crystal  case  functional  remark  result
Ru(0001), with a full layer of H in fcc hollows  N atom (bonded to 2 C and Al, and to Ru of the surface; one of 2 alike) of intact adsorbed Al(NMe2)3, coverage 0.99 per nm²  r²SCAN on r²SCAN+rVV10 geometries  a bond of the surface opens  ground-state QTAIM charge of N -1.36 e; final-state partial charge on N from Bader analysis, including the charge of the core hole -1.26 e; increase in the adsorbate's Bader electron population with the core hole (an overestimate of the charge transfer) 0.55; CLS_max − CLS_min for N 1s over like atoms (initial state) 0.07 eV
bare cubic TaN(100), distorted  N atom (bonded to 2 C and Zr, and to Ta of the surface; N-C 1.47 to 1.48 Å, N-Zr 2.33 Å, N-surface Ta 2.33 Å; one of 2 alike) of intact adsorbed Zr(NEtMe)4, coverage 0.65 per nm²  r²SCAN on r²SCAN+rVV10 geometries  the thin slab distorts; the surface is metastable, as it has a lower form; the hole is probably overscreened in this small cell  final-state partial charge on N from Bader analysis, including the charge of the core hole -1.20 e; increase in the adsorbate's Bader electron population with the core hole (an overestimate of the charge transfer) 0.59
wurtzite AlN  complex of Hf incorporated on the Al sublattice and Ge incorporated on the Al sublattice, charge 0  DFT (r2SCAN)  -  mean QTAIM charge q(N) of 2 atoms 3.0 Å from the centre of the defect -2.17 e; Bader charge of one N atom 3.4 Å from the defect center -2.23 e; mean QTAIM charge q(Al) of 2 atoms 3.4 Å from the centre of the defect 2.41 e; Bader charge of one Al atom 3.7 Å from the defect center 2.44 e; Bader charge of one Al atom 3.9 Å from the defect center 2.42 e; mean QTAIM charge q(N) of 2 atoms 4.2 Å from the centre of the defect -2.40 e
additional N atom in a-Ru37Ta37N26  in one cell, at the most stable site, with nearby atoms Ru 2.00, Ta 2.04, Ta 2.05, Ta 2.06 Å away  DFT (r2SCAN)  a learned potential made the glass  net Bader charge of the nitrogen atom -1.44 e; partial atomic volume Ω_N (rough estimate) 5.3 Å3; largest single-atom displacement in the host matrix (species: Ru) 0.61 angstrom